First-principles data

crystal, symmetry, case, functional, remark, result
GaIr₂Ca₂Si, #99, "neutral iridium-on-calcium antisite (8-fold site), 24 atoms per supercell", OFR2, -, average DOS within approximately ±0.4 eV of the Fermi level 0.377 states/eV per atom
Al₃NiHf₂, #194, "neutral aluminum-on-nickel antisite, 36 atoms per supercell", SCAN+rVV10, -, average DOS within approximately ±0.4 eV of the Fermi level 0.729 states/eV per atom
Sn₄CuAu₂, #12, "neutral native tin interstitial, 28 atoms per supercell", HSE, -, average DOS within approximately ±0.4 eV of the Fermi level 0.330 states/eV per atom
GaZn₃Au₄Sr₂, #115, "neutral vacancy on the zinc sublattice (4-fold site), 30 atoms per supercell", HSE, -, average DOS within approximately ±0.4 eV of the Fermi level 0.376 states/eV per atom
Sc5S6, C2/m, "In substituting for Sc (site 3 of 3), 1 in 15", r2SCAN+rVV10, -, average DOS within approximately ±0.4 eV of the Fermi level 0.414 states/eV per atom
PtHf₆Ge₂, #157, "substitutional silver on the platinum site, substituted fraction x = 1/6", r2SCAN+SOC, -, average DOS within approximately ±0.4 eV of the Fermi level 0.775 states/eV per atom
Ni₄LaSi, #65, "neutral vacancy on the silicon sublattice, 36 atoms per supercell", GGA-PBEsol, -, average DOS within approximately ±0.4 eV of the Fermi level 0.610 states/eV per atom
CuCo₂Ta, #123, "substitutional scandium on the tantalum site, substituted fraction x = 1/8", r²SCAN, "doubtful: the average over energy may be far from the value at the Fermi level itself, and can even change the other way", average DOS within approximately ±0.4 eV of the Fermi level 0.573 states/eV per atom
L12 TiCo3, Pm-3m, "W substituting for Ti, 1 in 8", r²SCAN, doubtful, average DOS within approximately ±0.4 eV of the Fermi level 0.771 states/eV per atom; degree of spin polarisation around E_F -82.15 %; M_tot per cell 20.95 μ_B; maximum local spin moment 1.242 μ_B
PtBaK₂O₄, #119, -, r²SCAN, -, average DOS within approximately ±0.4 eV of the Fermi level 0.917 states/eV per atom
Pt₂B, #194, "substitutional lithium on the platinum site, substituted fraction x = 1/16", HSE12s+SOC, -, average DOS within approximately ±0.4 eV of the Fermi level 0.348 states/eV per atom
VTaC2, P3, "neutral Ta vacancy (site 1 of 3), 36-atom cell", GGA-PBEsol, -, average DOS within approximately ±0.4 eV of the Fermi level 0.521 states/eV per atom
Bi₆Sb₄SeS, #12, -, optB88-vdW, -, average DOS within approximately ±0.4 eV of the Fermi level 0.496 states/eV per atom
MnTe₄, #124, -, HSE, not the ground state, average DOS within approximately ±0.4 eV of the Fermi level 0.409 states/eV per atom; degree of spin polarisation around E_F 53.02 %; maximum local spin moment 4.031 μ_B
TlTi₂C MAX phase, -, "substitutional nitrogen on the carbon site, substituted fraction x = 1/8", GGA-PBEsol, -, average DOS within approximately ±0.4 eV of the Fermi level 0.368 states/eV per atom
Al₅In₃N₆P₂, #156, "substitutional zinc on the aluminum site (site 2 of 5), substituted fraction x = 1/15", mBEEF, -, average DOS within approximately ±0.4 eV of the Fermi level 0.067 states/eV per atom
InPtZr₆, #200, -, r2SCAN+rVV10, -, average DOS within approximately ±0.4 eV of the Fermi level 0.962 states/eV per atom
La2PtAl6Si4, R-3m, "Ga substituting for Si (site 1 of 2), 1 in 16", GGA-PBEsol, -, average DOS within approximately ±0.4 eV of the Fermi level 0.291 states/eV per atom
Zr2Ir3PtSi4, P-4m2, "neutral Ir-on-Zr antisite, 40-atom cell", r²SCAN, -, average DOS within approximately ±0.4 eV of the Fermi level 0.384 states/eV per atom
InCoSb, F-43m, "neutral In-on-Co antisite, 24-atom cell", HSE, -, average DOS within approximately ±0.4 eV of the Fermi level 0.278 states/eV per atom
FeCo5Ni12, Cmmm, "neutral Co vacancy (site 3 of 3), 36-atom cell", BEEF-vdW, -, average DOS within approximately ±0.4 eV of the Fermi level 1.117 states/eV per atom; degree of spin polarisation around E_F -66.20 %; M_tot per cell 35.61 μ_B; maximum local spin moment 2.771 μ_B
Ga₅Rh₃, #2, "substitutional germanium on the gallium site (site 3 of 5), substituted fraction x = 1/20", GGA-PBEsol, -, average DOS within approximately ±0.4 eV of the Fermi level 0.316 states/eV per atom
Ru₆NbTi₅, #71, "neutral nitrogen in an interstitial position, 24 atoms per supercell", HSE, -, average DOS within approximately ±0.4 eV of the Fermi level 0.240 states/eV per atom
CoIr₃, #187, -, r²SCAN, -, average DOS within approximately ±0.4 eV of the Fermi level 0.969 states/eV per atom; degree of spin polarisation around E_F 1.94 %; maximum local spin moment 2.099 μ_B